Simulation summary

When the initial uptake of bis(ethylcyclopentadienyl)ruthenium after the inhibitor tris(dimethylamino)(methyl)silane (100 Pa; a full layer wherever it stays) on bare Cu(111) versus methylated amorphous SiO2 (a model of SiOCH), with 2.8 Si-CH3 and 1.4 OH per nm² (precursor at 10 Pa) is calculated with transition-state theory on optB88-vdW//r2SCAN+rVV10 (no better than guessing on published processes) (remark: r2SCAN+rVV10 missed its lab check on sticking probabilities; first steps on ideal surfaces, not a film's selectivity; one patch of a glass that a learned potential made; the limits are for a further step that takes 1 s or no time; the slab may have a lower form; this approach missed its lab check on selectivity; uptake on Cu(111) may be too high), the lower limit of log10 of the uptake rate on Cu(111) over that on SiOCH (150 °C) is 19.7, the lower limit of log10 of the uptake rate on Cu(111) over that on SiOCH (250 °C) is 15.0, the lower limit of log10 of the uptake rate on Cu(111) over that on SiOCH (350 °C) is 11.9, the upper limit of log10 of the uptake rate on Cu(111) over that on SiOCH (150 °C) is 24.7, the upper limit of log10 of the uptake rate on Cu(111) over that on SiOCH (250 °C) is 18.4 and the upper limit of log10 of the uptake rate on Cu(111) over that on SiOCH (350 °C) is 14.7.